First-principles data

CsNb$_4$O$_{10}$ [No. 2] / DFT-r2SCAN / area-averaged γ of the equilibrium crystal shape (ECS) 0.32 J/m² / Wulff area fraction of the main facet family 65 % / flatness of the Wulff polyhedron 3.77 / elongation of the equilibrium morphology 1.03 / sphericity Ψ of the equilibrium particle shape 0.67 / formation energy E$_f$ of 5 nm NPs -2.758 eV per atom
lanthanum niobate [No. 15], (011) slab / r2SCAN+rVV10 / γ$_{surf}$ 1.14 J/m²
Ac$_4$Be$_3$O$_9$ [No. 19] / DFT-r2SCAN / theoretical density 7.95 g/cc / decomposition energy (negative if stable) 79 meV atom⁻¹ / atomization energy per atom 6.48 eV per atom
Ba$_2$SrFe$_2$O$_6$ [No. 139] / r2SCAN+U / bulk modulus 110 GPa
Li$_4$Sr$_4$Ga$_3$AlN$_8$ [No. 6] / DFT-r2SCAN / total magnetic moment per atom 0.00 μB per atom
NiNb7S16 [P21/m] / r2SCAN+rVV10 / theoretical density 4.35 g/cc / atomization energy per atom 5.31 eV per atom
AlV$_3$O$_9$ [No. 188] / r2SCAN+U / formation energy from the elements -2.50 eV per atom
MgZn$_2$N$_2$ [No. 164] / r2SCANh / formation energy from the elements -0.33 eV per atom
Pt$_5$Au [No. 59] / DFT-r2SCAN / theoretical density 20.73 g/cc / decomposition energy (negative if stable) 22 meV atom⁻¹ / atomization energy per atom 5.28 eV per atom / electronic DOS g(E$_F$) 1.46 per eV per atom
ScAl$_3$C$_3$ [No. 62], (100) slab / r2SCAN+rVV10 (remark: may be polar) / γ$_{surf}$ 2.16 J/m²
W2Ni9Pt [I4/mmm] / DFT-r2SCAN / total magnetic moment per atom 0.00 μB per atom
L10 NbIr / r2SCAN with the RPA's correction / RPA-corrected average energy of a set of vacancies 2.58 eV
FeGa4 [Im-3m], (100) surface / DFT-r2SCAN / electron work function 3.57 eV
Li$_2$PbTeO$_6$ [No. 149] / DFT-HSE06 / calculated lowest direct bandgap 2.11 eV / calculated band-gap energy (incl. SOC) 1.98 eV
CaAl$_3$SiN$_5$ [No. 4], (102) slab / DFT-r2SCAN / γ$_{surf}$ 1.90 J/m²
Zn7HfTaO4N5 [Cc] / DFT-HSE06 / calculated lowest direct bandgap 2.73 eV / theoretical density 6.92 g/cc / decomposition energy (negative if stable) 72 meV atom⁻¹
CdGa$_{39}$N$_{40}$ [No. 82] / DFT-r2SCAN (remark: the magnetic order is undecided) / site magnetic moment (max.) 0.09 Bohr magnetons / volume magnetization μ$_{0M}$ 0.01 T / modulus of the electron spin polarization P(E$_F$) 61 %
Rh$_2$Mo$_3$O$_{12}$ [No. 148] / DFT-r2SCAN / formation energy from the elements -1.72 eV per atom
ordered Ge$_{0.075}$Si$_{0.925}$C [No. 8] / r2SCAN+rVV10 / formation energy from the elements -0.27 eV per atom
LaHfF$_7$ [No. 14] / DFT-r2SCAN / theoretical density 4.91 g/cc / decomposition energy (negative if stable) 23 meV atom⁻¹ / atomization energy per atom 6.07 eV per atom
La$_7$ScTi$_8$Sb$_8$O$_{48}$ [No. 149] / DFT-HSE06 / formation energy from the elements -2.68 eV per atom
CsLa12Zn6Ge5AsO13 [P21/m] / r2SCAN, for its lowest face / surface energy 0.36 J/m² / Φ 1.67 eV
Zn$_{15}$Hf$_{16}$GeO$_{48}$ [No. 146], (0001) slab / DFT-r2SCAN (remark: may be polar) / γ$_{surf}$ 1.40 J/m²
Be$_2$GaPN$_4$ [No. 31], (010) slab / DFT-r2SCAN / VBM depth below vacuum 6.34 eV